{"compound": "slab model of the orthorhombic Pca21 Hf0.5Zr0.5O2 (111) surface (free-standing, 2 cation layers)", "system": "spontaneous polarization along c, Hf/Zr/Hf/Zr plane sequence, 1 OH⁻/45 Å² added to the + face, 1 H⁺/45 Å² to the − face", "method": "HSE06 on r2SCAN+rVV10 geometries", "remark": "not checked against measurements; sensitive to the arrangement of H; the k-mesh can miss a band edge", "electron affinity (from the bulk band edge, polarization's positive face) [eV]": 2.01, "electron affinity (from the bulk band edge, polarization's negative face) [eV]": 1.60}
{"compound": "a free-standing (001) film of 8 cation layers cut from monoclinic (P21/c) ZrO2", "system": "with 2 × (O replaced by 2 F) on each face per 27 Å² cell", "method": "HSE06 on r2SCAN+rVV10 geometries", "remark": "not checked against measurements; the k-mesh can miss a band edge", "electron affinity (from the bulk band edge, mean of both faces) [eV]": 4.96}
{"compound": "a free-standing (100) film of 6 cation layers cut from antipolar orthorhombic (Pbca) HfO2", "system": "indexed on a 10.0 × 5.2 × 5.0 Å cell, with 1 × (O added as a peroxide) on each face per 26 Å² cell", "method": "HSE06 on r2SCAN+rVV10 geometries", "remark": "not checked against measurements; the k-mesh can miss a band edge", "electron affinity (from the bulk band edge, mean of both faces) [eV]": 2.63}